Simulation summary

Formula; Case; Method; Net spin moment of the cell [μB]; Largest spin moment on one atom [μB]
wurtzite-stannite Cu2MnSiSe4; Ga at the Si position, site fraction 1/4; rVV10+U; 19; 4.502